We ran DD-PBE0 on HSE06 geometries on Se on C's site in C in Fd-3m (charge +1, spin 1/2, about Cs symmetry, nucleus: C with 3 C at 1.50 to 1.53 Å and 1 Se at 1.79 Å, 1.79 Å from the atom with the most spin) and found that its isotropic ¹³C hyperfine coupling a is 65.8 MHz, its axial ¹³C hyperfine coupling b (A∥ = a + 2b) is 11.9 MHz and its net spin on the atom (in its Voronoi cell) is 0.103 electrons.

When the reaction H2Se(g) → SeH* + H* (dissociative adsorption) at the two atoms of one dimer (bare Ge and bare Ge) on bare Ge(001)-2×1 surface (2.56 nm² simulation cell) is calculated with rev-vdW-DF2//r²SCAN+rVV10 (remark: r2SCAN+rVV10 missed its lab check on barriers), the activation barrier (from the adsorbed state) is 0.24 eV, the transition-state energy (relative to the separated reactants) is -0.50 eV and the reverse barrier is 1.08 eV.

When CH2CHCCH* → CHCHCCH* + H* on Rh(100) is calculated with rev-vdW-DF2 (remark: this method missed its lab check), the activation barrier from the adsorbed reactant is 0.36 eV and the energy of the transition state relative to the gas-phase reactant is -3.78 eV.

When the reaction Al-O + HCl → Al-Cl + H-O of one molecule with one Al-O bond in amorphous phase of Al2SiO5 (single typical site: bond length 1.91 Å, Al under attack with 6 O neighbors, departing O with 3 Al neighbors and angles to the bond of 95° and 164°) is calculated with PBE0-D3(BJ) on r²SCAN+rVV10 geometries (remark: the same calculation in r2SCAN+rVV10 missed its lab check on reaction energies; a learned potential made the glass; other bonds change too; the search is unsure in glasses with a metal; the molecule falls apart with no barrier), the reaction energy (from the free gas and the empty glass, negative if favourable) is 0.78 eV.